DFT results

[PET-OMAD-S+D3(BJ) (machine-learned potential)] SbSeI [Pnma, #62], uniaxial ε_[100] = +1%, ε_⊥ = 0: E_strained − E_unstrained = 0.409 meV atom⁻¹, uniaxial tensile stress (negative in compression) = 0.447 GPa
[revPBE+D3] Cu2O [Pn-3m], +1.2% biaxial strain in the (111) plane: E_strained − E_unstrained = -0.553 meV atom⁻¹, direction-averaged in-plane stress σ_ip (positive for tension) = -0.432 GPa